When Bi₃InS₆ (space group No. 8) is calculated with r2SCAN+D3(BJ), the unit cell dimension a is 6.854 Å, the lattice constant b is 3.958 Å and the lattice parameter c is 18.68 Å.

When the (101) surface of Co3Si (space group I4/mcm) (6.0 Å film) is calculated with HSE, the magnetic moment is 1.41 μB per atom.

We ran GGA-PBEsol on a Si atom occupying a C lattice site (Si_C) in Hf₄C₂SbTe (space group No. 187) (site fraction 1/8) and found that its near-Fermi-level density of states (DOS, window half-width ≈ 0.4 eV) is 0.340 states/eV per atom.

We ran GGA-PBEsol on MgPd₂As (space group No. 62) and found that its K_0 is 120 GPa.

When N substituting for O (site 3 of 8) in NbTi3O8 (space group Cm) (1 in 24) is calculated with HSE, the near-Fermi-level density of states (DOS, window half-width ≈ 0.4 eV) is 0.208 states/eV per atom.

When the (11-20) surface of In4P2AsSb (space group P3m1) (8.6 Å film) is calculated with GGA-PBEsol, the theoretical lowest direct bandgap is 1.135 eV.

We ran HSE on a neutral Ag-site vacancy (V_Ag) (next to 2 Ag, 6 Ca and 1 Sr) in SrCaAg₂ (space group No. 51) (32-atom simulation cell) and found that its near-Fermi-level density of states (DOS, window half-width ≈ 0.4 eV) is 0.499 states/eV per atom.

When Au substituting for Ir (site 2 of 4) in La3Ir8In (space group Cm) (1 in 24) is calculated with BEEF-vdW (remark: doubtful: it includes the strain energy of another functional's geometry), the substitution energy E_sub is -0.14 eV.

We ran r²SCAN on a (0 1 0) slab of La₆P₅S (space group No. 12) (t_film = 6.3 Å) and found that its E_vac − E_F is 3.13 eV.

When La₃ScLu₄S₁₂ (space group No. 6) is calculated with r²SCAN, the ΔE_f is -2.37 eV atom⁻¹.

We ran EAM (force field) on CoNi2Cu (space group I4/mmm) and found that its K_0 is 168 GPa.

We ran HSE on a (1 1 0) slab of HfZrBi (space group No. 107) (t_film = 13.2 Å) and found that its near-Fermi-level density of states (DOS, window half-width ≈ 0.2 eV) is 0.684 states/eV per atom.

We ran MS2 on a Br atom occupying a S lattice site (Br_S) in ReSSe (space group No. 119) (site fraction 1/8) and found that its total spin moment m_s of the cell is 1 μ_B and its maximum local spin moment is 0.267 μ_B.

When the (11-20) surface of Ti2NAs (space group R3m) (4.7 Å film) is calculated with DFT-LDA, the near-Fermi-level density of states (DOS, window half-width ≈ 0.2 eV) is 0.474 states/eV per atom.

We ran r²SCAN on a P atom occupying a C lattice site (P_C) (site 3 of 4) in Hf₂TiC₃ (space group No. 164) (site fraction 1/24) and found that its near-Fermi-level density of states (DOS, window half-width ≈ 0.4 eV) is 0.140 states/eV per atom.

When Sc₂HfNbGe₂ (space group No. 115) is calculated with r²SCAN, the near-Fermi-level density of states (DOS, window half-width ≈ 0.4 eV) is 0.643 states/eV per atom.

We ran BEEF-vdW on a neutral C interstitial defect (Cᵢ) in Sc₂AuAl₃ (space group No. 166) (24-atom simulation cell) and found that its near-Fermi-level density of states (DOS, window half-width ≈ 0.4 eV) is 0.605 states/eV per atom.

We ran r2SCAN+SOC on a Zr atom occupying a Lu lattice site (Zr_Lu) in LuCo₃B₂ (space group No. 191) (site fraction 1/6) and found that its substitution energy E_sub is -0.29 eV.

When BaPdPb₃ (space group No. 42) is calculated with HSE, the near-Fermi-level density of states (DOS, window half-width ≈ 0.4 eV) is 0.338 states/eV per atom.

When a (11-20) slab of AgGaTe₂ (space group No. 160) (t_film = 4.4 Å) is calculated with GGA-PBEsol, the specific surface energy is 0.17 J/m^2.

When a neutral Pb interstitial (Pbᵢ) in PbSnSSe (space group No. 10) (32-atom supercell, elemental reference states) is calculated with HSE (remark: doubtful: it includes the strain energy of another functional's geometry), the defect formation enthalpy ΔH_f is 2.47 eV.

When Hf₁₂Ta₈Ga₁₁Ge (space group No. 38) is calculated with DFT-LDA, the near-Fermi-level density of states (DOS, window half-width ≈ 0.4 eV) is 0.521 states/eV per atom.

We ran GGA-PBEsol on FeRu₂Co₅Ni₂ (space group No. 8) and found that its ΔE_f is 0.10 eV atom⁻¹.

We ran BLYP on YAlO₂S (space group No. 99) (remark: doubtful: it includes the strain energy of another functional's geometry) and found that its ΔE_f is -3.04 eV atom⁻¹.